DFT results

Crystal	Symmetry	Functional	Result
BBeCLi2N	P-6m2	r2SCAN	computed direct band gap 1.50 eV
Al38CdHfSb40	P-42m	r2SCAN+rVV10	formation energy from the elements -0.21 eV/atom